| crystal | symmetry | case | functional | result | measured |
|---|---|---|---|---|---|
| W9Se13S17 | P1, #1 | - | HSE06 | theoretical least direct gap 2.10 eV | - |
| gamma-CsSnBr3 | - | - | r2SCAN | theoretical least direct gap 0.98 eV | - |
| Ba2IrO5 | Pnma, #62 | - | HSE06 | theoretical least direct gap 2.08 eV | - |
| K2TiSi3O9 | P63/m, #176 | - | HSE06 | theoretical least direct gap 5.20 eV; density 2.95 g/cm³ | - |
| ZnFeOCl3 | P21, #4 | - | r2SCAN+U+rVV10 | theoretical least direct gap 1.92 eV | - |
| Mn2ZrO6 | P42/mnm | - | HSE06 | theoretical least direct gap 2.02 eV | - |
| Cu9CoO5 | P2/c, #13 | - | HSE06 | theoretical least direct gap 1.67 eV | - |
| LaSi2N3 | P21/c, #14 | nonmagnetic calculation | r2SCAN | theoretical least direct gap 2.19 eV | - |
| BiAlO3 | Cc, #9 | - | r2SCAN | theoretical least direct gap 3.32 eV | - |
| NaBaZnInO4 | I-4, #82 | - | r2SCANh | theoretical least direct gap 2.86 eV; theoretical band gap with spin-orbit coupling 2.86 eV; density 5.45 g/cm³; energy above competing phases 128 meV/atom | - |
| YCu3O3 | Pccn, #56 | - | r2SCAN | theoretical least direct gap 0.99 eV | - |
| Cu3In2Ga3P2S6 | I-42m, #121 | - | HSE06 | theoretical least direct gap 1.77 eV | - |
| Ba2Zn11Mn2As2Te6Se6 | P-4m2, #115 | - | HSE06 | theoretical least direct gap 1.30 eV; theoretical band gap with spin-orbit coupling 1.27 eV | - |
| MnCrOF2 | P1, #1 | - | r2SCAN+U | theoretical least direct gap 2.16 eV | - |
| VSiF7 | P1, #1 | - | r2SCAN+U+rVV10 | theoretical least direct gap 1.15 eV | - |
| Mg2MnSc2V3O2(PO4)4(OH)F | P1 | - | r2SCAN+U | theoretical least direct gap 2.15 eV | - |
| LiCaP | Imm2, #44 | - | LAK | theoretical least direct gap 1.53 eV | - |
| TiRu2O6 | P42/mnm | - | r2SCAN+U | theoretical least direct gap 1.62 eV | - |
| Ag3Fe3Sc2O3F12 | R32, #155 | - | HSE06 | theoretical least direct gap 2.49 eV | - |
| bixbyite In2O3 | Ia-3, #206 | - | HSE06 | theoretical least direct gap 2.63 eV; density 7.07 g/cm³; energy above competing phases -533 meV/atom | band gap = 2.8 eV (cubic, direct), density = 7.2 g/cm³ |
| CaSeO4 | C2/c, #15 | - | HSE06 | theoretical least direct gap 2.95 eV; theoretical band gap with spin-orbit coupling 2.95 eV | - |
| spinel-type BeP2N4 | - | - | HSEsol | theoretical least direct gap 5.29 eV; density 4.09 g/cm³; energy above competing phases 193 meV/atom | - |
| SrCO3 | P63/m | - | r2SCAN | theoretical least direct gap 4.90 eV | - |
| SiP2O7 | C2 | - | HSE06 | theoretical least direct gap 8.17 eV | - |